formula; space group; functional; result
In4RhLa; Cmcm; r2SCAN; "In 5s electron count per atom (filled states) 1.1; occupied In 5s band center relative to the Fermi level -5.59 eV; In 5p electron count per atom (filled states) 1.9; occupied In 5p band center relative to the Fermi level -2.91 eV"
L12 Pd3La; -; r2SCAN; "La 5d electron count per atom (filled states) 2.2; occupied La 5d band center relative to the Fermi level -2.99 eV; La 4f electron count per atom (filled states) 0.3; occupied La 4f band center relative to the Fermi level -2.47 eV; Pd 4d electron count per atom (filled states) 9.3; occupied Pd 4d band center relative to the Fermi level -2.71 eV"
GdNaTe4; P4/nbm; r²SCAN+rVV10; "Gd 5d electron count per atom (filled states) 2.0; Gd 4f electron count per atom (filled states) 7.1; mean energy of the filled gadolinium 4f states measured from the valence band edge -5.89 eV; Te 5s electron count per atom (filled states) 1.8; mean energy of the filled tellurium 5s states measured from the valence band edge -11.46 eV; Te 5p electron count per atom (filled states) 4.4"
LaHS; P63/mmc; r2SCAN; "La 5d electron count per atom (filled states) 1.8; La 4f electron count per atom (filled states) 0.2; mean energy of the filled lanthanum 4f states measured from the valence band edge -0.83 eV; H 1s electron count per atom (filled states) 1.1; mean energy of the filled hydrogen 1s states measured from the valence band edge -1.42 eV; S 3p electron count per atom (filled states) 4.7"
NiCoV2; P4/mmm; r2SCAN; "V 3d electron count per atom (filled states) 4.0; occupied V 3d band center relative to the Fermi level -1.96 eV; Co 3d electron count per atom (filled states) 7.8; occupied Co 3d band center relative to the Fermi level -2.30 eV; Ni 3d electron count per atom (filled states) 8.8; occupied Ni 3d band center relative to the Fermi level -2.53 eV"
Fe12Hf2P7; P-6; r2SCAN; "Hf 5d electron count per atom (filled states) 3.2; occupied Hf 5d band center relative to the Fermi level -3.31 eV; Fe 3d electron count per atom (filled states) 6.9; occupied Fe 3d band center relative to the Fermi level -2.26 eV; P 3p electron count per atom (filled states) 3.7; occupied P 3p band center relative to the Fermi level -5.48 eV"
Ga2AgSc5; I4/mcm; r2SCAN; "Sc 3d electron count per atom (filled states) 1.8; occupied Sc 3d band center relative to the Fermi level -1.32 eV; Ag 4d electron count per atom (filled states) 9.7; occupied Ag 4d band center relative to the Fermi level -5.24 eV; Ga 4s electron count per atom (filled states) 1.2; occupied Ga 4s band center relative to the Fermi level -6.56 eV"
GaRu4Zr5; P4/mmm; r2SCAN; "Zr 4d electron count per atom (filled states) 2.9; occupied Zr 4d band center relative to the Fermi level -2.94 eV; Ru 4d electron count per atom (filled states) 7.4; occupied Ru 4d band center relative to the Fermi level -2.95 eV; Ga 4s electron count per atom (filled states) 1.1; occupied Ga 4s band center relative to the Fermi level -7.21 eV"
In2SiS3; P-1; r²SCAN+rVV10; "In 5s electron count per atom (filled states) 1.8; mean energy of the filled indium 5s states measured from the valence band edge -3.14 eV; In 5p electron count per atom (filled states) 1.1; Si 3p electron count per atom (filled states) 2.2; S 3p electron count per atom (filled states) 4.6; mean energy of the filled sulfur 3p states measured from the valence band edge -3.45 eV"
C6H9Br2IN2; P-1; r²SCAN+rVV10; "C 2p electron count per atom (filled states) 2.8; mean energy of the filled carbon 2p states measured from the valence band edge -5.27 eV; H 1s electron count per atom (filled states) 0.6; mean energy of the filled hydrogen 1s states measured from the valence band edge -6.25 eV; N 2p electron count per atom (filled states) 3.7; mean energy of the filled nitrogen 2p states measured from the valence band edge -6.39 eV"
Pd2Sc2La; I4/mmm; r2SCAN; "Pd 4d electron count per atom (filled states) 9.2; occupied Pd 4d band center relative to the Fermi level -3.76 eV"
Rh9LaCa2; R-3m; r2SCAN; "La 5d electron count per atom (filled states) 2.1; occupied La 5d band center relative to the Fermi level -2.62 eV; La 4f electron count per atom (filled states) 0.2; occupied La 4f band center relative to the Fermi level -1.74 eV; Rh 4d electron count per atom (filled states) 8.3; occupied Rh 4d band center relative to the Fermi level -2.36 eV"
W2MnYO8; P1; r²SCAN+U; "O 2p electron count per atom (filled states) 4.9; mean energy of the filled oxygen 2p states measured from the valence band edge -4.46 eV"
Ga7Pt2Y3; Cmmm; r2SCAN; "Ga 4p electron count per atom (filled states) 2.2; occupied Ga 4p band center relative to the Fermi level -3.22 eV"
ErDyLi2S4; P2/m; r2SCAN; "Dy 5d electron count per atom (filled states) 1.9; Er 5d electron count per atom (filled states) 1.8; S 3p electron count per atom (filled states) 4.9; mean energy of the filled sulfur 3p states measured from the valence band edge -1.81 eV"
IrNiO4; I41md; r²SCAN+U; "Ni 3d electron count per atom (filled states) 8.1; occupied Ni 3d band center relative to the Fermi level -3.47 eV; Ir 5d electron count per atom (filled states) 6.3; occupied Ir 5d band center relative to the Fermi level -4.51 eV; O 2p electron count per atom (filled states) 4.9; occupied O 2p band center relative to the Fermi level -4.23 eV"
Cr2MgB6; Immm; r2SCAN; "Cr 3d electron count per atom (filled states) 5.1; occupied Cr 3d band center relative to the Fermi level -2.89 eV; B 2p electron count per atom (filled states) 2.6; occupied B 2p band center relative to the Fermi level -5.06 eV"
CsCu2NbTe4; Pna21; r²SCAN+rVV10; "Te 5s electron count per atom (filled states) 1.8; mean energy of the filled tellurium 5s states measured from the valence band edge -11.03 eV; Te 5p electron count per atom (filled states) 4.5; mean energy of the filled tellurium 5p states measured from the valence band edge -2.51 eV"
Pd2RhSrB; P4/mmm; r2SCAN; "Rh 4d electron count per atom (filled states) 8.5; occupied Rh 4d band center relative to the Fermi level -2.34 eV; Pd 4d electron count per atom (filled states) 9.4; occupied Pd 4d band center relative to the Fermi level -3.39 eV; B 2p electron count per atom (filled states) 2.5; occupied B 2p band center relative to the Fermi level -4.30 eV"
C13H15Cl2NO3Ru; P-1; r²SCAN+rVV10; "C 2p electron count per atom (filled states) 2.8; mean energy of the filled carbon 2p states measured from the valence band edge -5.28 eV; O 2p electron count per atom (filled states) 4.8; mean energy of the filled oxygen 2p states measured from the valence band edge -4.15 eV; Cl 3p electron count per atom (filled states) 5.5; mean energy of the filled chlorine 3p states measured from the valence band edge -2.30 eV"
C11H9N5O6; P-1; r²SCAN+rVV10; "N 2p electron count per atom (filled states) 2.9; mean energy of the filled nitrogen 2p states measured from the valence band edge -5.95 eV"
VW4Mo4; Fmmm; r2SCAN; "V 3d electron count per atom (filled states) 3.8; occupied V 3d band center relative to the Fermi level -2.01 eV; W 5d electron count per atom (filled states) 4.9; occupied W 5d band center relative to the Fermi level -2.96 eV; Mo 4d electron count per atom (filled states) 5.2; occupied Mo 4d band center relative to the Fermi level -2.91 eV"
TiTl4S4; P21/c; r²SCAN+rVV10; "Tl 6s electron count per atom (filled states) 1.8; mean energy of the filled thallium 6s states measured from the valence band edge -3.80 eV; Tl 6p electron count per atom (filled states) 1.0; Ti 3d electron count per atom (filled states) 2.7; mean energy of the filled titanium 3d states measured from the valence band edge -1.79 eV; S 3p electron count per atom (filled states) 4.6"
C34H28CaN2O8P2; C2; r²SCAN+rVV10; "N 2p electron count per atom (filled states) 3.6; mean energy of the filled nitrogen 2p states measured from the valence band edge -3.95 eV; H 1s electron count per atom (filled states) 0.7; mean energy of the filled hydrogen 1s states measured from the valence band edge -5.71 eV"
UBeBaS4; P21/m; r2SCAN; "Ba 5p electron count per atom (filled states) 6.0; mean energy of the filled barium 5p states measured from the valence band edge -12.95 eV; U 6d electron count per atom (filled states) 2.2; U 5f electron count per atom (filled states) 2.9; mean energy of the filled uranium 5f states measured from the valence band edge -0.74 eV; S 3p electron count per atom (filled states) 4.7"
BiLa7S5; Cmcm; r²SCAN+rVV10; "Bi 6p electron count per atom (filled states) 3.6; occupied Bi 6p band center relative to the Fermi level -2.51 eV; S 3p electron count per atom (filled states) 4.4; occupied S 3p band center relative to the Fermi level -4.60 eV"
CrZrAs2; P-3m1; r2SCAN; "As 4p electron count per atom (filled states) 3.8; occupied As 4p band center relative to the Fermi level -3.33 eV"
Mg2SiO4; Cmc21; r2SCAN; "Si 3p electron count per atom (filled states) 0.9; mean energy of the filled silicon 3p states measured from the valence band edge -4.95 eV; O 2p electron count per atom (filled states) 5.3; mean energy of the filled oxygen 2p states measured from the valence band edge -2.75 eV"
In3Zn3Hf2; Pmmm; r2SCAN; "Hf 5d electron count per atom (filled states) 3.7; occupied Hf 5d band center relative to the Fermi level -2.15 eV; Zn 3d electron count per atom (filled states) 9.9; occupied Zn 3d band center relative to the Fermi level -7.54 eV; In 5s electron count per atom (filled states) 1.1; occupied In 5s band center relative to the Fermi level -6.43 eV"
IrBaKH6; F-43m; r2SCAN; "H 1s electron count per atom (filled states) 1.3; mean energy of the filled hydrogen 1s states measured from the valence band edge -2.12 eV"
RbBe2BO3F2; R32; r2SCAN; "Rb 4p electron count per atom (filled states) 6.0; mean energy of the filled rubidium 4p states measured from the valence band edge -7.27 eV; B 2p electron count per atom (filled states) 1.1; mean energy of the filled boron 2p states measured from the valence band edge -3.98 eV; O 2p electron count per atom (filled states) 5.0; mean energy of the filled oxygen 2p states measured from the valence band edge -2.60 eV"
TlCaBrCl2; Cmcm; r²SCAN+rVV10; "Tl 6s electron count per atom (filled states) 1.9; mean energy of the filled thallium 6s states measured from the valence band edge -2.99 eV; Tl 6p electron count per atom (filled states) 0.8; Br 4p electron count per atom (filled states) 5.6; mean energy of the filled bromine 4p states measured from the valence band edge -1.39 eV; Cl 3p electron count per atom (filled states) 5.7"